Calculated properties

Q: What does HSE06 with spin–orbit coupling give for CaAgP [P-62m]?
A: The intrinsic charge-carrier density (n_i, 300 K) is 3.2e+16 per cm³, the intrinsic charge-carrier density (n_i, 600 K) is 5.7e+17 per cm³ and the intrinsic charge-carrier density (n_i, 900 K) is 2.1e+18 per cm³.

Q: What does r2SCAN meta-GGA give for Mg2Zn3SeS4 [I-4m2]?
A: The highest infrared-active longitudinal optical mode frequency is 406 cm^-1.

Task: estimate the r2SCAN meta-GGA result for Zn2GeSiN4 [#121].
Answer: lattice vibrational free energy at 50 K 85 meV atom⁻¹, lattice vibrational free energy at 100 K 84 meV atom⁻¹, lattice vibrational free energy at 200 K 78 meV atom⁻¹, lattice vibrational free energy at 298 K 65 meV atom⁻¹, lattice vibrational free energy at 600 K -5 meV atom⁻¹ and lattice vibrational free energy at 1000 K -150 meV atom⁻¹

Q: What does r²SCAN with spin–orbit coupling give for zinc-blende GeSi (remark: The undoped crystal's own electrons and holes change the coefficient by 10 μV/K or more up to 10¹⁹ per cm³ at 900 K, and the second set's often at heavier doping and lower temperature too. Those values hang on the gap, and on giving electrons and holes the same relaxation time. r2SCAN usually makes a gap too narrow. HSE06 gives these bands a gap of 1.04 eV)?
A: The intrinsic conductivity per unit relaxation time (σ/τ) at T = 600 K is 0.0099 ×10¹⁸ per Ω m s and the intrinsic conductivity per unit relaxation time (σ/τ) at T = 900 K is 0.19 ×10¹⁸ per Ω m s.

Q: What does r2SCAN meta-GGA give for YNaGeO4 [#62] (evaluated at temperature T = 300 K)?
A: The median mean free path Λ of thermal energy carriers is 29 nm, the median phonon group velocity (heat-carrying modes) is 3.0 km s⁻¹ and the median lifetime of heat-carrying phonons is 9.3 ps.

Q: What does r²SCAN+rVV10 give for gallium(III) telluride [#44] (evaluated at temperature T = 300 K)?
A: The lattice thermal conductivity (κ_l) along [100] is 6.5 W/(m·K), the lattice thermal conductivity along [010] is 2.9 W/(m·K) and the lattice thermal conductivity along [001] is 2.6 W/(m·K).
In the lab, Ga2Te3 (F-43m) shows a thermal conductivity of 0.013 W/(cm K). In the lab, Ga2Te3 (zinc-blende, F-43m) shows a thermal conductivity of 0.5 W/(m K) (polycrystal, approximate, nearly temperature independent, fully dense, with vacancy planes).

Task: estimate the r2SCAN meta-GGA result for ZrPtAl [P-62m].
Answer: energy of the highest-frequency phonon mode 43 meV

Task: estimate the HSE06 with spin–orbit coupling result for indium(I) iodide [#63].
Answer: intrinsic conductivity per unit relaxation time (σ/τ) at T = 900 K 0.0013 ×10¹⁸ per Ω m s

Task: estimate the r²SCAN with spin–orbit coupling result for hole carriers in K2ZrB2O6 [#166].
Answer: thermopower at 900 K for a doping level of 1e+18 cm⁻³ 733 μV K⁻¹, thermopower at 900 K for a doping level of 1e+19 cm⁻³ 534 μV K⁻¹, thermopower at 900 K for a doping level of 1e+20 cm⁻³ 337 μV K⁻¹ and thermopower at 900 K for a doping level of 1e+21 cm⁻³ 146 μV K⁻¹

Task: estimate the r2SCAN meta-GGA result for Ag2Ga2SeS3 [C2].
Answer: second-order elastic constant C44 25.0 GPa, second-order elastic constant C55 16.2 GPa, second-order elastic constant C66 25.7 GPa, second-order elastic constant C15 -9.2 GPa, second-order elastic constant C25 -0.5 GPa and second-order elastic constant C35 2.3 GPa

Task: estimate the r2SCAN meta-GGA result for lanthanum orthoantimonate [#14].
Answer: largest phonon frequency in the Brillouin zone 718 cm^-1, highest longitudinal-optic mode frequency at the Brillouin zone centre 718 cm^-1, mean phonon frequency 346 cm^-1, Debye temperature from the mean lattice vibrational frequency 663 K, widest gap in the phonon density of states 8 cm^-1 and ZPE 64.3 meV atom⁻¹

Q: What does r2SCAN meta-GGA give for Pr3SbO7 [#63]?
A: The formation energy is -3.06 eV per atom.

Task: estimate the r²SCAN+rVV10 result for AlKSiS4 [#82].
Answer: S c-axis RMS displacement at 298 K 0.176 Å and root mean square atomic displacement (S, ⊥ c, 298 K) 0.130 Å

Task: estimate the r2SCAN meta-GGA result for AlInCu2Se4 [#82].
Answer: second-order elastic constant C16 -0.5 GPa

Q: What does HSE06 with spin–orbit coupling give for hole carriers in Al2Fe3Si3 [#2]?
A: The thermopower at 900 K for a doping level of 1e+18 cm⁻³ is 532 μV K⁻¹, the thermopower at 900 K for a doping level of 1e+19 cm⁻³ is 446 μV K⁻¹, the thermopower at 900 K for a doping level of 1e+20 cm⁻³ is 257 μV K⁻¹ and the thermopower at 900 K for a doping level of 1e+21 cm⁻³ is 97 μV K⁻¹.

Q: What does r2SCAN meta-GGA give for orthorhombic magnesium germanium nitride [#33]?
A: The lattice vibrational free energy at 50 K is 83 meV atom⁻¹, the lattice vibrational free energy at 100 K is 82 meV atom⁻¹, the lattice vibrational free energy at 200 K is 77 meV atom⁻¹, the lattice vibrational free energy at 298 K is 65 meV atom⁻¹, the lattice vibrational free energy at 600 K is -3 meV atom⁻¹ and the lattice vibrational free energy at 1000 K is -146 meV atom⁻¹.